* WRu4NiAl2 (R-3m), +2.4% biaxial strain in the (10-10) plane, other dimensions held: HSE06 hybrid DFT density of states within about 0.2 eV of the Fermi level 0.462 states/eV per atom, energy relative to the unstrained cell 27.99 meV/atom, mean in-plane stress, positive in tension 13.17 GPa
* Hf2Rh3 (#139): GGA-PBEsol lattice constant a 3.279 Å, lattice constant c 15.07 Å, density 13.64 g/cm³, mean distance to the nearest neighbour 2.677 Å
* C2H3P (#36): rVV10 volume 12.7 Å³/atom
* Rb2BaPb2Te4 (#12): GGA-PBEsol formation energy -0.87 eV/atom
* La4CoPdN4 (#65): SevenNet-0 (machine-learned potential) lowest optical phonon at the zone centre (negative if imaginary) 44.75 cm⁻¹
* Ti3MnFe2 (#123): PBEsol+SOC (remark: doubtful) density of states within about 0.2 eV of the Fermi level 0.592 states/eV per atom, largest spin moment on one atom 0.452 μB
* Te2PtS6 (#12), +0.75% uniaxial strain along [010]: r2SCAN+D3(BJ) volume 23.7 Å³/atom
* Ba2Cd4InSi3 (P-4m2): HSE06 hybrid DFT density of states within about 0.2 eV of the Fermi level 0.245 states/eV per atom
* CaCoNi2Ga4 (#166), +0.75% biaxial strain in the (10-10) plane: MACE-MPA-0 (machine-learned potential) volume 16.1 Å³/atom
* Pb3Cd2Te5 (#166): HSE06 hybrid DFT calculated smallest direct gap 1.297 eV
* C12H10Cl2HgN2O4 (#2): r2SCAN+D3(BJ) electron effective mass 5.39 m_e
* Ca3ZnO (#221): BEEF-vdW lowest optical phonon at the zone centre (negative if imaginary) 111.6 cm⁻¹
* Na3ClI2 (#44): r2SCAN meta-GGA formation energy -1.67 eV/atom
* Mo4Ag3O12 (#204): SevenNet-0 (machine-learned potential) volume 12.7 Å³/atom
* cadmium telluride (CdTe) (#136): HSE06 hybrid DFT lattice constant a 7.994 Å, lattice constant c 4.661 Å, density 5.352 g/cm³, mean distance to the nearest neighbour 2.818 Å, shortest distance from Cd to its first shell of neighbours 2.818 Å, longest distance from Cd to its first shell of neighbours 2.877 Å [experimental value: CdTe (F-43m): density = 5.86 g/cm³ (300 K)]
* MnNbZn6 (P4/mmm): HSE06 hybrid DFT formation energy -0.09 eV/atom